Computed values

Fe2CoNi (P4/mmm)
functional: PBE
remark: doubtful
c-axis length: 5.453 Å